Simulation summary

vdW-DF2 gives Sr₄Ir₂CoPt in Pm (remark: doubtful: it includes the strain energy of another functional's geometry) an enthalpy of mixing ΔH_mix from the R3m end members Sr₂IrPt and Sr₂IrCo of 0.120 meV per atom.